Simulation summary

At the DFT-r2SCAN level, tetragonal Ge₂V₂Y [I4/mmm] (remark: without LO-TO splitting) shows a highest-frequency Γ mode without LO–TO splitting of 299 cm^-1.
At the AM05 level, hexagonal C₃Nb₂Ta [P6̄m2] shows a theoretical band-gap energy of 0.00 eV.
At the PET-OMat-S (machine-learned potential) level, rhombohedral AgCoNi₂ [R3̄m] (remark: without LO-TO splitting) shows a highest-frequency Γ mode without LO–TO splitting of 278 cm^-1.
According to PET-OMAD-S (machine-learned potential), CdSiF6 [Fm-3m] (at 16 GPa) has a volume per atom of 13.1 Å³ per atom.
According to BEEF-vdW, monoclinic O₇Sb₂Te₂ [C2/m] has a volume per atom of 17.8 Å³ per atom.
According to DFT-HSE06, trigonal F₆LiRu [P312] (ε_biax = -1.2% in the (0001) plane) has a total magnetic moment per atom of 0.38 μB per atom.
At the PET-OMAD-S+D3(BJ) (machine-learned potential) level, tetragonal BaNa₂S₄Si [I4̄2m] (remark: without LO-TO splitting) shows a highest-frequency Γ mode without LO–TO splitting of 505 cm^-1.
At the DFT-HSE06 level, cubic As₃BiIn₄ [P4̄3m] (remark: doubtful: it includes the strain energy of another functional's geometry) shows an E_f of -0.26 eV atom⁻¹.
According to HISS, Sn2Cd3SSe4 [R3m] has a volume per atom of 24.0 Å³ per atom.
At the DFT (LDA) level, marcasite-type FeSe₂ [Pnnm] (ε_biax = +3% in the (010) plane, all other strains zero) (remark: doubtful: the gap is so narrow that the bands may be crossed or inverted) shows a theoretical smallest direct gap of 0.567 eV.
At the DFT-PBEsol level, hexagonal GeKSb [P6₃mc] shows a volume per atom of 31.3 Å³ per atom.
According to DFT-r2SCAN, tetragonal BaO₆SrTa₂ [P4/mmm] (strained +2.4% in shear between [001] and [110]) has an electron-phonon coupling parameter of 0.237 and a 300 K electron mean free path of 15.41 nm.